Computed values

We ran vdW-DF3-opt2 on Bi4ClI3S4 (P3m1) (remark: doubtful: it includes the strain energy of another functional's geometry) and found that its enthalpy of mixing ΔH_mix from the P3m1 end members BiSCl and BiSI is 4.290 meV per atom. We ran SOGGA on Bi2S2ICl (Pm) (remark: doubtful: it includes the strain energy of another functional's geometry) and found that its enthalpy of mixing ΔH_mix from the P3m1 end members BiSCl and BiSI is 1.766 meV per atom.